## Zn_Al substitutional defect at the 180° DW on (21-30) in wz-AlN, kinked IDB*, kink spacing 2½ cells, migrating by kink motion, charge state -1, one defect per 82 Å² of wall
r²SCAN+rVV10 results
minimum bond length at Zn in the minimum-energy configuration at the domain wall: 1.98 Å
Bader charge of Zn at its most stable site at the domain wall: 1.09 e
distance from Zn to its nearest bonded neighbour in the preferred domain: 2.01 Å
net atomic charge of Zn from Bader analysis, preferred domain: 1.09 e